formula  functional  d$_{reactant}$(Ge-C), leaving ligand [angstrom]  total Wiberg-Mayer bond index to the leaving ligand  compliance-based force constant of the bond that breaks [N/m]  sum of Bader atomic charges over the leaving ligand in the reactant [e]  electronic dissociation energy to frozen fragments [kJ mol⁻¹]
gas-phase reaction GeHEt3 → GeHEt2 + Et  PBE0-D3(BJ)  1.960  0.91  247  -0.38  354
the gas-phase reaction GeMe3I → GeMe2I + Me  PBE0-D3(BJ)  1.942  0.92  262  -0.35  366
gas-phase reaction GeEt → Ge + Et  PBE0-D3(BJ)  1.990  0.99  207  -0.42  276
gas-phase reaction Ge(nBu)Cl3 → GeCl3 + nBu  PBE0-D3(BJ)  1.929  0.88  262  -0.21  351